| Crystal | Space group | Case | Theory | Remark | ³³S Fermi contact hyperfine coupling [MHz] | ³³S axial hyperfine coupling constant b (where A∥ = a + 2b) [MHz] |
|---|---|---|---|---|---|---|
| beta-Ga2O3 | C2/m | S on O's site next to S on O's site, charge +1, spin 1/2, on the O site with 3 Ga at a mean 1.91 Å and the O site with 3 Ga at a mean 1.91 Å, about Ci symmetry, nucleus: S with 3 Ga at 2.22 to 2.36 Å and 1 S at 2.44 Å, part of the defect and with the most spin, mean of 2 alike | DD-PBE0 on HSE06 geometries | this charge is never the stable one; the isotropic part lacks core polarization | 117 | 37.9 |